solid Ni(C8H16N3S2)2 (C8H16N3S2 has SMILES CCN(CC)C([S-])=NC(=S)N(C)C), molecular crystal, space group P21/c, 2 formula units per primitive cell | rev-vdW-DF2 (remark: this method missed its lab check on differences between like compounds) | ZPE correction to the sublimation energy -7.0 kJ/mol